FeSi-type RuSi in P213 by CHGNet 0.3.0 (machine-learned potential) (remark: without LO-TO splitting) → top optical phonon 233 cm⁻¹
MgSrCl4 in R-3m by GGA-PBE (remark: without LO-TO splitting) → top optical phonon 271 cm⁻¹